Calculated properties

## Sn2O3 (C2/m)
r2SCAN+rVV10 results
energy above hull: 122 meV/atom
cohesive energy: 4.73 eV/atom
density: 6.06 g/cm³
formation energy with spin-orbit coupling: -1.627 eV/atom